Computed values

- a shorted capacitor of wurtzite Al0.67Sc0.33N (0001) between Pt(111) electrodes, 8 cation planes thick, ordered alloy with zigzag chains of the rarer cation, fcc Pt strained to fit the film, single domain, with In in place of all the outermost cations at its top interface, polarized toward the top interface: r2SCAN+rVV10 (remark: the same calculation in HSE06 missed its lab check; a band edge is near the Fermi level in r2SCAN+rVV10, so carriers may spill into the film) electron barrier Φe at the interface with negative bound polarization charge 2.00 eV, Φn (P pointing toward the interface) 3.36 eV, p-type SBH (polarization away from the interface) 1.43 eV, hole barrier Φh at the interface with positive bound polarization charge 0.08 eV
- tetragonal PbTiO3(001) thin film (space group P4mm) with chromium (001) top and bottom electrodes shorted together, 16 cation planes thick, ending in TiO2 below and PbO above, bcc Cr strained to fit the film, abrupt single-domain model, polarized toward the top interface: r2SCAN+rVV10 (remark: the same calculation in HSE06 missed its lab check; carriers spilled into the film in r2SCAN+rVV10, so barriers and fields reflect a pinned band edge, not the interface) electron barrier Φe at the interface with negative bound polarization charge 0.38 eV, Φn (P pointing toward the interface) -0.14 eV, p-type SBH (polarization away from the interface) 1.65 eV, hole barrier Φh at the interface with positive bound polarization charge 2.17 eV